First-principles data

Mg2Cd6Se4Te3S (Cm, No. 8) by PBEsol => energy of formation -0.62 eV/atom
Li3TlSe3 (Pm-3m, No. 221) by PET-MAD-S 1.6 (machine-learned potential) => volume 24.5 Å³/atom
NbMoCSi (P3m1, No. 156), B substituting for C, 11.1% B by r2SCAN (remark: doubtful: the average over energy may be far from the value at the Fermi level itself, and can even change the other way) => density of states within about 0.4 eV of the Fermi level 0.588 states/eV per atom
Nb4InC3 (P63/mmc) by PBE => density of states within about 0.4 eV of the Fermi level 0.267 states/eV per atom
Mg5Pb (P-62m), (10-10) surface, 19.3 Å film by PBEsol => surface energy 0.83 J/m2
PbSiGe2 (Cm, No. 8) by PBE => density of states within about 0.4 eV of the Fermi level 0.139 states/eV per atom, highest zone-centre vibration of the computed cell 360.6 cm⁻¹
diamond-cubic Ge (Fd-3m, No. 227), neutral Ge self-interstitial, 32-atom cell, from the pure elements by PBEsol (remark: doubtful: it includes the strain energy of another functional's geometry) => defect formation energy 3.16 eV
WMo (Cmmm, No. 65), (100) slab, 11.1 Å film by vdW-DF-cx (remark: doubtful: it includes the strain energy of another functional's geometry) => surface energy 4.22 J/m2
Al2PAs (P3m1, No. 156), (11-20) slab, 6.0 Å film by PBE+D2 (remark: doubtful: it includes the strain energy of another functional's geometry) => surface energy 0.94 J/m2
Ta3NbC3 (R3m) by PBEsol => lattice constant a 3.109 Å, lattice constant c 30.48 Å
In2Ga4Se3S3 (Cm), Si substituting for Ga (next to 1 In, 2 S and 1 Se), 25% Si by revPBE+D3(BJ) => theoretical gap between filled and empty levels 0.000 eV
FePb2TaO6 (Fm-3m, No. 225) by r2SCAN (remark: doubtful: it includes the strain energy of another functional's geometry) => energy of formation -2.06 eV/atom
NaAg4Br5 (C2/m, No. 12), (100) slab, 6.0 Å film by LDA => ionization energy 6.05 eV
AuAg3 (P63/mmc), (0001) surface, 7.1 Å film by EAM (force field) => surface energy 0.94 J/m2
TiVO4 (Cmmm, No. 65) by LDA => lattice constant a 6.375 Å, lattice constant b 6.436 Å, lattice constant c 2.849 Å, density 4.625 g/cm³, mean distance to the nearest neighbour 1.902 Å, shortest distance between two atoms 1.894 Å
zinc-blende ZnTe, (110) slab, 10.7 Å film by PBEsol => electron affinity 3.42 eV; vs measured: ZnTe (F-43m): electron affinity = 3.5 eV (approximate value)